## Sc9Al9S2N16 (P3), close pair
PBE results
d_min(S–S): 3.395 angstrom

## monoclinic Mg9Te8S (Cm, No. 8), two solute atoms near each other
r2SCAN results
d_min(S–S): 4.317 angstrom